Calculated properties

compound; symmetry; system; method; remark; result
Y-doped m-HfO2 (P21/c), 6.25 cat% Y, with 1.56% compensating O vacancies; -; film constrained in plane to the (111) net of the polar phase, biaxially strained by +1%, own lowest-energy orientation, alloy modeled by one Hf30Y2O63 SQS; r2SCAN; not checked against measurements; "orientationally averaged static dielectric constant, clamped cell 18.4; out-of-plane static permittivity at fixed strain, long axis about 55° and twofold axis about 55° from the film normal, with the normal inside the obtuse monoclinic angle 19.6; tr(ε∞)/3 4.64; smallest principal component of the clamped static dielectric tensor 15.9; intermediate principal low-frequency dielectric constant at constant strain, ionic plus electronic 19.2; largest principal static dielectric constant at fixed strain 20.2"
bare MgO(100); -; "C atom (bonded to H, 2 C and Zr; one of 5 alike) of intact adsorbed ZrCp(NMe2)3, coverage 0.71 per nm²"; r2SCAN ΔSCF on r2SCAN+rVV10 geometries; "its lab check passed, but had no case like this; a bond of the surface opens"; C 1s XPS binding energy referred to the vacuum level of the surface before adsorption and calibrated to a single measured peak 288.97 eV
perovskite compound SrTiO3; -; (111) film clamped to the lattice of SrNbO3, space group Cc, pseudocubic axes a ≤ b ≤ c, single domain at 0 K and fixed strain; LDA; "the same calculation in r2SCAN+rVV10 missed its lab check; seems to include a switch that may be irreversible; the cell is polar, so this may be a frozen ferroelectric's response; omits the quantum motion that keeps real SrTiO3 non-polar"; "out-of-plane εr between E = −1 and +1 MV/cm 166; out-of-plane induced polarization at 1 MV/cm (stiffer sense) 8.54 μC/cm²; energy-storage density W at 1 MV/cm normal to the film in the stiffer sense 4.47 J/cm³"
a-InGaZnO4 (low density, 5.24 g/cc); -; In atom (bonded to 5 O at 2.05 to 2.19 Å), non-defective cell, melt-quench realization 4; HSE06 on r2SCAN geometries; "such values missed their lab check, which had only other elements; a learned potential made the glass"; quadrupole coupling constant C_Q of ¹¹⁵In 174 MHz
the reaction SiH2(CH3)2* → SiH(CH3)2* + H* on Ir(111); -; -; harmonic transition-state theory on rev-vdW-DF2; "this method missed its lab check on barriers; it probably has a faster way to split; no saddle, as the path falls straight to the products; a reactant or product has no intact minimum"; log10(k_rev/s⁻¹) at 300 °C, per site at unit coverages 0.4
diamond cubic silicon; Fd-3m; Ru_i, charge +1, spin 1/2, about D2d symmetry, nucleus: Si with 4 Si at 2.33 to 2.40 Å and 1 Ru at 2.44 Å, 2.44 Å from the atom with the most spin, mean of 4 alike; r2SCAN on HSE06 geometries; -; Voronoi spin population of the atom 0.065 electrons
the reaction Mo(CH2CHCH2)Cp(CO)2* → Mo(CH2CHCH2)(CO)2* + (Cp)* on Mo(110) precovered with 4.6 H per nm²; -; 1.75 nm² cell; harmonic transition-state theory on RPBE//rev-vdW-DF2; "a bond is so stretched that an adsorbate may be little more than its pieces; an adsorbed state may be short-lived; may be too fast, as any rise to the separated fragments isn't counted; DFT didn't follow the whole path"; "log₁₀ of the forward rate constant kf (s⁻¹) at 200 °C -9.0; log₁₀ of the forward rate constant kf (s⁻¹) at 300 °C -5.2; log₁₀ of the forward rate constant kf (s⁻¹) at 400 °C -2.4"
hydroxylated α-cristobalite SiO2(101) with 4.9 single silanols per nm²; -; "etch step (*NH)2(*O)SiF + HF(g) + H2O(g) → (*NH)(*O)SiF2···*NH2 + H2O(g) (HF adding across the Si-N back bond, with H2O as the proton's relay; NH in place of two of the site's O neighbours), 1.63 nm² slab cell"; transition-state theory on rev-vdW-DF2//r2SCAN+rVV10; r2SCAN+rVV10 missed its lab check on barriers; "log10 of the surface reaction rate constant in s⁻¹ at 25 °C, from the adsorbed state -1.8; log10 of the surface reaction rate constant in s⁻¹ at 250 °C, from the adsorbed state 3.9; log10 of the surface reaction rate constant in s⁻¹ at 600 °C, from the adsorbed state 7.0"